{"compound": "trigonal Pd2AuTe3Se3", "space_group": "P31m", "method": "r2SCAN+rVV10", "mean absorption cross section per unit volume of a small sphere in water at wavelengths from 700 to 1350 nm [μm² per μm³]": 2.6, "mean absorption cross section per unit volume of a small sphere in water at wavelengths from 400 to 700 nm [μm² per μm³]": 13.2}
{"compound": "orthorhombic ScGeSi", "space_group": "Cmcm", "method": "DFT (r2SCAN)", "mean absorption cross section per unit volume of a small sphere in water at wavelengths from 700 to 1350 nm [μm² per μm³]": 4.9, "mean absorption cross section per unit volume of a small sphere in water at wavelengths from 400 to 700 nm [μm² per μm³]": 14.5}